LDA gives the (11-20) facet of AuInTe2 (No. 156) (d_slab = 6.9 Å) (remark: doubtful: it includes the strain energy of another functional's geometry) a surface energy of 0.29 J/m2.
In the lab, Fe (δ, Im-3m) shows a mean surface energy of 2.22 J/m² (high temperature, near melting point). PBEsol predicts that the (111) facet of Fe (No. 225) (d_slab = 11.8 Å) (remark: doubtful) has a surface energy of 3.20 J/m2.
r2SCAN+D3(BJ) predicts that the (001) facet of rocksalt LiCl (d_slab = 7.7 Å) has a surface energy of 0.32 J/m2.
PBEsol gives the (110) facet of Mo6C5 (No. 12) (d_slab = 13.2 Å) a surface energy of 2.13 J/m2.
MACE-MPA-0 (machine-learned potential) gives the (100) facet of NbWSi4 (No. 65) (d_slab = 4.6 Å) a surface energy of 1.73 J/m2.
In the lab, Pd (fcc, Fm-3m) shows a mean surface energy of 2.1 J/m². PW91 gives the (111) surface of Pd (Fm-3m) (9.0 Å film) (remark: doubtful: it includes the strain energy of another functional's geometry) a surface energy of 1.21 J/m2.
PBEsol gives the (001) facet of TiSiGe (No. 13) (d_slab = 8.4 Å) a surface energy of 2.13 J/m2.
LDA predicts that the (10-10) surface of wurtzite ZnO (P63mc) (11.2 Å film) (remark: doubtful: it includes the strain energy of another functional's geometry) has a surface energy of 1.11 J/m2.
PBEsol gives the (010) facet of TiGeO4 (No. 65) (d_slab = 12.9 Å) a surface energy of 0.92 J/m2.
r2SCAN gives the (100) facet of In2GaSb3 (No. 44) (d_slab = 4.5 Å) a surface energy of 0.39 J/m2.
EAM (force field) gives the (110) facet of TaW (No. 67) (d_slab = 9.2 Å) a surface energy of 2.63 J/m2.
optB88-vdW predicts that the (010) facet of ordered Hf0.5Ti0.5O2 (No. 11) (d_slab = 5.8 Å) (remark: doubtful: it includes the strain energy of another functional's geometry) has a surface energy of 0.48 J/m2.
PBEsol predicts that the (10-10) facet of ordered PbS0.5Se0.5 (No. 166) (d_slab = 4.9 Å) has a surface energy of 0.33 J/m2.
LDA gives the (100) facet of monoclinic CoGe (d_slab = 11.4 Å) (remark: doubtful: it includes the strain energy of another functional's geometry) a surface energy of 2.14 J/m2.
MACE-MPA-0 (machine-learned potential) predicts that the (001) surface of thenardite (Na2SO4) (Fddd) (6.2 Å film) has a surface energy of 0.34 J/m2.
Stillinger-Weber (force field) predicts that the (11-20) facet of CdZnSeTe (No. 160) (d_slab = 8.6 Å) has a surface energy of 0.75 J/m2.
r2SCAN gives the (100) facet of ordered AlSe0.5S0.5 (No. 31) (d_slab = 3.7 Å) (remark: doubtful: it includes the strain energy of another functional's geometry) a surface energy of 0.51 J/m2.
PBEsol gives the (11-20) facet of ilmenite-type CdSnO3 (d_slab = 11.0 Å) a surface energy of 1.21 J/m2.
r2SCAN+D4 predicts that the (11-20) facet of SrAlSi (No. 187) (d_slab = 4.2 Å) (remark: doubtful: it includes the strain energy of another functional's geometry) has a surface energy of 1.05 J/m2.
PBE+D4 predicts that the (010) facet of BaGa2As2 (No. 14) (d_slab = 19.7 Å) (remark: doubtful: it includes the strain energy of another functional's geometry) has a surface energy of 0.95 J/m2.
PET-OMAD-S (machine-learned potential) gives the (11-20) facet of Y2ScInN4 (No. 166) (d_slab = 5.0 Å) a surface energy of 2.34 J/m2.
PBEsol gives the (10-10) facet of Ru3Co2NiAl6 (No. 164) (d_slab = 3.6 Å) a surface energy of 2.78 J/m2.
PBE gives the (11-20) facet of 3R-CuInO2 (d_slab = 8.4 Å) a surface energy of 0.83 J/m2.
PBEsol gives the (10-10) surface of Zr3C2N (P-31m) (9.7 Å film) a surface energy of 2.93 J/m2.
PET-OMat-S (machine-learned potential) predicts that the (11-20) surface of Cd5S3Se2 (R3m) (8.5 Å film) has a surface energy of 0.29 J/m2.
PBEsol gives the (11-20) surface of CoAg (P-6m2) (5.3 Å film) a surface energy of 1.37 J/m2.
PBE gives the (010) facet of Nb2WCN2 (No. 38) (d_slab = 5.9 Å) (remark: doubtful: it includes the strain energy of another functional's geometry) a surface energy of 2.85 J/m2.
Experimentally, Al (Fm-3m) has a mean surface energy of 0.98 J/m² (solid-vapor surface). PBE predicts that the (0001) facet of dhcp Al (No. 194) (d_slab = 4.7 Å) has a surface energy of 0.75 J/m2.
PBE gives the (111) facet of awaruite (Ni3Fe) (d_slab = 6.1 Å) a surface energy of 2.02 J/m2.
r2SCAN gives the (11-20) surface of AgIn (P-6m2) (4.9 Å film) (remark: doubtful: it includes the strain energy of another functional's geometry) a surface energy of 0.66 J/m2.
PBEsol gives the (110) facet of TaOs2Al (No. 225) (d_slab = 8.7 Å) a surface energy of 3.10 J/m2.
PBE gives the (110) surface of Nb4Ta2C3 (C2/m) (9.2 Å film) a surface energy of 3.17 J/m2.